Simulation summary

formula; symmetry; case; functional; remark; formation enthalpy [eV per atom]; measured
tetragonal Ba2TlZn7; P-4m2; -; DFT-r2SCAN; -; -0.2; -
Fe3Ni; R-3m; -; r²SCAN+rVV10; doubtful: it includes the strain energy of another functional's geometry; 0.0; -
Ba4Bi2O; I4mm; -; DFT-PBEsol; -; -1.5; -
orthorhombic C5H7I2N5; Pnma; -; r²SCAN+D3(BJ); -; -0.2; -
rhombohedral As7Ga6In; R3m; -; DFT-r2SCAN; -; -0.4; -
orthorhombic C5CrMo2W2; Amm2; -; TPSS; doubtful: it includes the strain energy of another functional's geometry; -0.2; -
tetragonal MnRuV6; P4/mmm; -; DFT-PBEsol; -; -0.2; -
TiPtSe2Te2; P-3m1; -; DFT-HSE06; doubtful: it includes the strain energy of another functional's geometry; -0.7; -
VRuCo2; P4/mmm; -; RPA@PBEsol; doubtful: it includes the strain energy of another functional's geometry; -0.1; -
monoclinic ordered YSc1.5Ga0.5N3; Pm; -; DFT-r2SCAN; -; -1.7; -
tetragonal Cr3CuPt4; P4/mmm; -; DFT (LDA); "not the ground state; doubtful: it includes the strain energy of another functional's geometry"; -0.2; -
orthorhombic MoNb3Si2; Fmm2; -; PET-MAD-S 1.6 (machine-learned potential); -; -0.6; -
hexagonal AlCdCu3Mg; P63mc; -; PBEsol+D3; doubtful: it includes the strain energy of another functional's geometry; -0.2; -
rhombohedral Co3CrSc2; R-3m; -; DFT-HSE06; -; 0.2; -
rhombohedral In3LuO8Sr2; R-3m; -; DFT-r2SCAN; -; -2.5; -
cubic GaRu3; Fm-3m; -; DFT-r2SCAN; -; 0.0; -
tetragonal AsCoNi; P4/nmm; -; DFT (LDA); doubtful: it includes the strain energy of another functional's geometry; -0.3; -
rhombohedral AgPtSn6; R-3; -; DFT (LDA); doubtful: it includes the strain energy of another functional's geometry; -0.1; -
ScInSe2; R3m; -; SCAN; doubtful: it includes the strain energy of another functional's geometry; -1.3; -
D022 Al3Ta; -; -; DFT-r2SCAN; -; -0.4; formation enthalpy -0.283 eV/atom (298 K)
tetragonal CoMn2Pd9; I4/mmm; I4/mmm-ordered, unlike-pair fraction 67%; SevenNet-0 (machine-learned potential); -; -0.1; -
Ga2Al2N3P; R3m; -; LAK; doubtful: it includes the strain energy of another functional's geometry; -0.8; -
orthorhombic Ag6AsAu2; Immm; -; WC; doubtful: it includes the strain energy of another functional's geometry; 0.0; -
monoclinic PtSnTe4; C2/m; -; vdW-DF2; -; -0.2; -